Simulation summary

Q: What does r²SCAN give for Au9Sn (space group C2/m)?
A: The Au–Au nearest-neighbor distance is 2.89 Å and the dNN(Au–Sn) is 2.93 Å.

Task: estimate the r²SCAN result for LaRh3B2 (space group P6/mmm).
Answer: interband contribution to ε2 at 0.5 eV 23, interband contribution to ε2 at 0.75 eV 23, interband contribution to ε2 at 1 eV 21, interband contribution to ε2 at 1.25 eV 26, interband contribution to ε2 at 1.5 eV 26 and interband contribution to ε2 at 2 eV 16